Calculated properties

We ran optB88-vdW//rev-vdW-DF2 on WOI3* → WI3* + O* on W(110) (remark: the same calculation in rev-vdW-DF2 missed its lab check; further bonds break past the saddle) and found that its activation barrier from the adsorbed reactant is 0.19 eV.